Simulation summary

According to RPBE//r2SCAN+rVV10, the reaction Mn* + 2 Cl* + 2 CF3COOH(g) → Mn vacancy + Mn(CF3COO)2(g) + 2 HCl(g) at a top Mn atom (originally bonded to 5 Cl) on (10$\bar{1}$4) MnCl$_2$ surface (1.58 nm² cell) (remark: r2SCAN+rVV10 missed its lab check on which materials etch) has an overall reaction energy per atom removed of 1.64 eV.
At the r2SCAN+rVV10 level, the reaction Hf* + 4 F* + Si(CH3)3(OCH3)(g) → Hf vacancy + HfF3(OCH3)(g) + SiF(CH3)3(g) at a top Hf atom (originally bonded to 6 F) on ($\bar{1}$11) HfF$_4$ surface (1.78 nm² cell) (remark: this method missed its lab check on which materials etch) shows an overall reaction energy per atom removed of 2.78 eV.
According to RPBE//r2SCAN+rVV10, the reaction Zr* + 4 F* + 3 C2H6(g) → Zr vacancy + ZrF(C2H5)3(g) + 3 HF(g) at a top Zr atom (originally bonded to 6 F; already out on the surface, 6.4 Å from its lattice site) on fluorinated ($\bar{1}$11)-oriented slab of monoclinic ZrO$_2$ with 18.0 × 10¹⁴ fluorine atoms per cm² (in a rebuilt form of the surface, 1.33 nm² cell) (remark: r2SCAN+rVV10 missed its lab check on which materials etch; the last uptake includes an O atom's return to its site; the surface has many rebuilt forms, and lower ones may exist; the surface is metastable, as it has a lower form) has an overall reaction energy per atom removed of 8.58 eV.
At the rev-vdW-DF2//r2SCAN+rVV10 level, the etch reaction GaF3(s) + H2O(g) → GaF2(OH)(g) + HF(g) of bulk GaF3 (space group R-3c) (remark: only r2SCAN+rVV10 has a lab check's verdict) shows an overall reaction energy per atom removed of 2.36 eV.
At the r2SCAN+rVV10 level, the etch reaction AlF3(s) + 2 CF3COOH(g) → AlF(CF3COO)2(g) + 2 HF(g) of crystalline AlF$_3$ (space group R-3c) shows an overall reaction energy per atom removed of 3.34 eV.
According to ωB97M-V//r2SCAN+rVV10, the reaction Ni* + 2 F* + Ga(NMe2)3(g) → Ni vacancy + NiF(NMe2)(g) + GaF(NMe2)2(g) at a top Ni atom (originally bonded to 5 F) on (110) NiF$_2$ surface (1.20 nm² cell) (remark: r2SCAN+rVV10 missed its lab check on which materials etch) has an overall reaction energy per atom removed of 5.28 eV.
At the ωB97M-V//r2SCAN+rVV10 level, the reaction Zn* + 2 F* + 2 HBr(g) → ZnBr2(g) + 2 HF(g) at the added Zn atom (originally bonded to 5 F) on ZnF2(110) with one added ZnF2 unit (1.65 nm² cell) (remark: r2SCAN+rVV10 missed its lab check on which materials etch) shows an overall reaction energy per atom removed of 0.70 eV.
At the RPBE//r2SCAN+rVV10 level, the etch reaction 1/2 Al2O3(s) + 3 HCl(g) + CH3CN(g) → AlCl3(CH3CN)(g) + 1.5 H2O(g) of crystalline Al$_2$O$_3$ (space group R-3c) (remark: only r2SCAN+rVV10 has a lab check's verdict) shows an overall reaction energy per atom removed of -0.51 eV.
At the RPBE//r2SCAN+rVV10 level, the etch reaction SrF2(s) + 2 CO(g) → SrF2(CO)2(g) of crystalline SrF$_2$ (space group Fm-3m) (remark: only r2SCAN+rVV10 has a lab check's verdict) shows an overall reaction energy per atom removed of 2.89 eV.
According to HSE06-D3(BJ)//r2SCAN+rVV10, the reaction Zr* + 4 F* + 4 iPrOH(g) → Zr vacancy + Zr(OiPr)4(g) + 4 HF(g) at a top Zr atom (originally bonded to 6 F) on β-ZrF4(100) (1.54 nm² cell) (remark: r2SCAN+rVV10 missed its lab check on which materials etch) has an overall reaction energy per atom removed of 4.67 eV.
At the HSE06-D3(BJ)//r2SCAN+rVV10 level, the etch reaction LaCl3(s) + 3 Htfac(g) → La(tfac)3(g) + 3 HCl(g) (tfac = trifluoroacetylacetonate) of crystalline LaCl$_3$ (space group P63/m) (remark: only r2SCAN+rVV10 has a lab check's verdict) shows an overall reaction energy per atom removed of 2.66 eV.
At the RPBE//r2SCAN+rVV10 level, the reaction Hf* + 4 F* + 3 HNMe2(g) → Hf vacancy + HfF(NMe2)3(g) + 3 HF(g) at a top Hf atom (originally bonded to 6 F) on amorphous HfOF2 (1.39 nm² cell) (remark: r2SCAN+rVV10 missed its lab check on which materials etch; one site of one small amorphous model) shows an overall reaction energy per atom removed of 4.52 eV.
At the RPBE//r2SCAN+rVV10 level, the reaction Sn* + 4 F* + 4 CF3COOH(g) → Sn vacancy + Sn(CF3COO)4(g) + 4 HF(g) at a top Sn atom (originally bonded to 6 F) on (001) SnF$_4$ surface (1.65 nm² cell) (remark: r2SCAN+rVV10 missed its lab check on which materials etch) shows an overall reaction energy per atom removed of 2.07 eV.
At the ωB97M-V//r2SCAN+rVV10 level, the reaction Y* + 3 HCl(g) + CH3CN(g) → Y vacancy holding 3 H + YCl3(CH3CN)(g) at a top Y atom (originally bonded to 5 O) on pristine bixbyite Y$_2$O$_3$(111) surface (1.94 nm² cell) (remark: not checked against measurements) shows an overall reaction energy per atom removed of -1.41 eV.
At the rev-vdW-DF2//r2SCAN+rVV10 level, the reaction Cu* + Cl* + HNMe2(g) → Cu vacancy + Cu(NMe2)(g) + HCl(g) at a top Cu atom (originally bonded to 3 Cl) on (110) CuCl surface (1.60 nm² cell) (remark: r2SCAN+rVV10 missed its lab check on which materials etch; the whole slab distorted, so it may not be the real surface) shows an overall reaction energy per atom removed of 3.83 eV.
At the rev-vdW-DF2//r2SCAN+rVV10 level, the reaction Sn* + 4 CH3SH(g) → Sn vacancy holding 4 H + Sn(SCH3)4(g) at a top Sn atom (originally bonded to 5 O) on uncovered (110) surface of SnO$_2$ in the rutile structure (1.29 nm² cell) (remark: r2SCAN+rVV10 missed its lab check on which materials etch; sensitive to the slab's thickness) shows an overall reaction energy per atom removed of -2.16 eV.
According to r2SCAN+rVV10, the reaction Y* + 3 F* + HCl(g) → YF2Cl(g) + HF(g) at the added Y atom (originally bonded to 6 F) on YF$_3$(010) with an extra YF$_3$ formula unit (1.66 nm² cell) (remark: this method missed its lab check on which materials etch) has an overall reaction energy per atom removed of 3.49 eV.
At the RPBE//r2SCAN+rVV10 level, the reaction Cu* + Br* + 2 PMe3(g) → Cu vacancy + CuBr(PMe3)2(g) at a top Cu atom (originally bonded to 3 Br) on CuBr(110) (1.78 nm² cell) (remark: not checked against measurements; the whole slab distorted, so it may not be the real surface) shows an overall reaction energy per atom removed of -0.99 eV.
At the rev-vdW-DF2//r2SCAN+rVV10 level, the reaction Si* + 4 CF3COOH(g) → Si vacancy holding 4 H + Si(CF3COO)4(g) at a top Si atom (originally bonded to 4 O) on amorphous SiO$_2$ bearing 1.4 free OH groups per nm² (1.45 nm² cell) (remark: r2SCAN+rVV10 missed its lab check on which materials etch; a state may be metastable; another Si also takes a fifth neighbour, which the equation doesn't show; one patch of a glass that a learned potential made; the site is in a strained three-membered ring; the surface is metastable, as it has a lower form) shows an overall reaction energy per atom removed of -1.21 eV.
According to HSE06-D3(BJ)//r2SCAN+rVV10, the etch reaction MgCl2(s) + CH3COOH(g) → MgCl(CH3COO)(g) + HCl(g) of crystalline MgCl$_2$ (space group R-3m) (remark: only r2SCAN+rVV10 has a lab check's verdict) has an overall reaction energy per atom removed of 2.55 eV.
At the rev-vdW-DF2//r2SCAN+rVV10 level, the reaction Ga* + 3 HCl(g) + THF(g) → Ga vacancy holding 3 H + GaCl3(THF)(g) at a top Ga atom (originally bonded to 3 O) on Ga$_2$O$_3$(010) (β phase, bare surface) (1.37 nm² cell) (remark: not checked against measurements; the surface is metastable, as it has a lower form) shows an overall reaction energy per atom removed of -4.81 eV.
At the RPBE//r2SCAN+rVV10 level, the etch reaction MgF2(s) + PEt3(g) → MgF2(PEt3)(g) of crystalline MgF$_2$ (space group P42/mnm) (remark: only r2SCAN+rVV10 has a lab check's verdict) shows an overall reaction energy per atom removed of 2.11 eV.
At the RPBE//r2SCAN+rVV10 level, the reaction Sc* + 3 F* + 2 Zn(C2H5)2(g) → Sc vacancy + ScF(C2H5)2(g) + 2 ZnF(C2H5)(g) at a top Sc atom (originally bonded to 5 F) on 5-fold site on the ScF$_3$(100) surface (1.62 nm² cell) (remark: r2SCAN+rVV10 missed its lab check on which materials etch; includes a rearrangement of the surface; the vacancy's form may be peculiar to r2SCAN+rVV10) shows an overall reaction energy per atom removed of 7.37 eV.
According to RPBE//r2SCAN+rVV10, the etch reaction CaF2(s) + 2 HCOOH(g) → Ca(HCOO)2(g) + 2 HF(g) of crystalline CaF$_2$ (space group Fm-3m) (remark: only r2SCAN+rVV10 has a lab check's verdict) has an overall reaction energy per atom removed of 2.63 eV.